First-principles data

At the PET-MAD-S 1.6 (machine-learned potential) level, Sc3IrRhPb [I4/mmm] shows a shear modulus (VRH average) of 37.95 GPa, an E_VRH of 99.63 GPa, a second-order elastic constant C11 of 149.3 GPa, a second-order elastic constant C12 of 83.59 GPa, a second-order elastic constant C13 of 57.94 GPa and a second-order elastic constant C33 of 114.8 GPa. According to DFT (PBEsol), AlBP2 [R3m] (cell parameters taken from AlBAs2) has a shear modulus (VRH average) of 57.39 GPa, an E_VRH of 130.4 GPa, a second-order elastic constant C11 of 129.9 GPa, a second-order elastic constant C12 of 21.24 GPa and a second-order elastic constant C13 of 14.93 GPa. According to SevenNet-0 (machine-learned potential), VCoGe2 [P4/nmm] (remark: doubtful: it relaxed to a cell whose proportions differ from the given one's by over 8%) has a shear modulus (VRH average) of 26.52 GPa, an E_VRH of 74.68 GPa, a second-order elastic constant C11 of 171.1 GPa, a second-order elastic constant C12 of 151.3 GPa, a second-order elastic constant C13 of 109.5 GPa and a second-order elastic constant C33 of 152.7 GPa. At the r2SCAN+rVV10 level, Ba2SBr2 [R-3m] (cell parameters taken from Pb2SBr2) shows a shear modulus (VRH average) of 14.12 GPa, an E_VRH of 38.95 GPa, a second-order elastic constant C11 of 73.75 GPa, a second-order elastic constant C12 of 37.21 GPa and a second-order elastic constant C13 of 48.17 GPa. At the MACE-MPA-0 (machine-learned potential) level, Ba2SrAlO [P4/mmm] shows a shear modulus (VRH average) of 23.88 GPa, an E_VRH of 58.42 GPa, a second-order elastic constant C11 of 63.12 GPa, a second-order elastic constant C12 of 15.80 GPa, a second-order elastic constant C13 of 23.18 GPa and a second-order elastic constant C33 of 67.20 GPa. According to DFT (r2SCAN), HgGaSbS [R3m] has a shear modulus (VRH average) of 25.82 GPa, an E_VRH of 66.54 GPa, a second-order elastic constant C11 of 88.37 GPa, a second-order elastic constant C12 of 31.51 GPa, a second-order elastic constant C13 of 30.93 GPa and a second-order elastic constant C33 of 111.3 GPa. According to PET-OMat-S (machine-learned potential), MnZnF4 [P-1] (remark: not the ground state) has a shear modulus (VRH average) of 28.04 GPa, an E_VRH of 75.54 GPa, a highest Γ-point phonon frequency of the simulation cell of 460.6 cm⁻¹, a ΔE relative to the Pnc2 configuration of 1.351 meV/atom, a VRH Poisson's ratio of 0.347 and an aggregate compressional wave velocity VP of 5.304 km s⁻¹. According to DFT (PBEsol), SrPdCuAsSb [P4/nmm] has a shear modulus (VRH average) of 28.17 GPa, an E_VRH of 76.09 GPa, a second-order elastic constant C11 of 122.6 GPa, a second-order elastic constant C12 of 64.03 GPa, a second-order elastic constant C13 of 64.82 GPa and a second-order elastic constant C33 of 132.3 GPa. At the PET-MAD-S 1.6 (machine-learned potential) level, ZrNbCAs [P3m1] shows a shear modulus (VRH average) of 113.2 GPa, an E_VRH of 276.8 GPa, a highest Γ-point phonon frequency of the simulation cell of 529.4 cm⁻¹, a relative energy vs. the P-3m1 ordering with 10% heteroatomic pairs of 18.54 meV/atom, a VRH Poisson's ratio of 0.223 and an aggregate compressional wave velocity VP of 6.568 km s⁻¹. At the SevenNet-0 (machine-learned potential) level, Ga4C3 [R-3m] shows a shear modulus (VRH average) of 68.32 GPa, an E_VRH of 179.2 GPa, a second-order elastic constant C11 of 259.2 GPa, a second-order elastic constant C12 of 127.7 GPa, a second-order elastic constant C13 of 93.65 GPa and a second-order elastic constant C33 of 275.3 GPa. At the MACE-MPA-0 (machine-learned potential) level, Na2TaVS4 [P-6] shows a shear modulus (VRH average) of 41.09 GPa, an E_VRH of 100.6 GPa, a highest Γ-point phonon frequency of the simulation cell of 359.2 cm⁻¹, a ΔE relative to the P-6m2 configuration of 10.84 meV/atom, a VRH Poisson's ratio of 0.224 and an aggregate compressional wave velocity VP of 4.924 km s⁻¹. At the MACE-MPA-0 (machine-learned potential) level, HgIn4Sb4Te [R3m] shows a shear modulus (VRH average) of 15.59 GPa, an E_VRH of 41.35 GPa, a second-order elastic constant C11 of 65.58 GPa, a second-order elastic constant C12 of 28.58 GPa, a second-order elastic constant C13 of 24.01 GPa and a second-order elastic constant C33 of 71.77 GPa. According to PET-OMat-S (machine-learned potential), PtPd2Au [P4/mmm] has a shear modulus (VRH average) of 38.82 GPa, an E_VRH of 108.3 GPa, a second-order elastic constant C11 of 243.8 GPa, a second-order elastic constant C12 of 118.5 GPa, a second-order elastic constant C13 of 158.1 GPa and a second-order elastic constant C33 of 197.3 GPa. According to PET-OMat-S (machine-learned potential), LaPdInGa2 [Imm2] has a shear modulus (VRH average) of 26.99 GPa, an E_VRH of 72.21 GPa, a VRH Poisson's ratio of 0.337, an aggregate compressional wave velocity VP of 3.829 km s⁻¹, a polycrystalline transverse sound velocity of 1.897 km s⁻¹ and a Debye temperature ΘD from the average sound velocity of 225.8 K. At the Stillinger-Weber (force field) level, CdZn6Te7 [R3m] shows a shear modulus (VRH average) of 20.25 GPa, an E_VRH of 53.56 GPa, a second-order elastic constant C11 of 81.79 GPa, a second-order elastic constant C12 of 37.69 GPa, a second-order elastic constant C13 of 33.99 GPa and a second-order elastic constant C33 of 78.48 GPa. According to MACE-MPA-0 (machine-learned potential), CaInBr3 [Pnma] has a shear modulus (VRH average) of 5.04 GPa, an E_VRH of 12.69 GPa, a VRH Poisson's ratio of 0.259, an aggregate compressional wave velocity VP of 2.081 km s⁻¹, a polycrystalline transverse sound velocity of 1.186 km s⁻¹ and a Debye temperature ΘD from the average sound velocity of 118.2 K.